## CdSn5O6, sheet, -0.8% biaxial strain in its plane
LDA results
remark: doubtful
EA: 3.7 eV

## rhombohedral WO3 (space group R-3c)
r2SCAN results
remark: doubtful: two programs disagree under PBEsol
c lattice constant: 13.19 Å

## hexagonal Co3Pd (space group P-6m2), spin-unpolarized
r2SCAN results
DOS within ~0.2 eV of EF: 3.021 states/eV per atom
average band velocity magnitude at EF: 1.631 10⁵ m/s

## trigonal Ba2Al3InO8 (space group P3)
HSE06 results
remark: doubtful
reciprocal of the direction-averaged inverse hole effective mass: 2.836 mₑ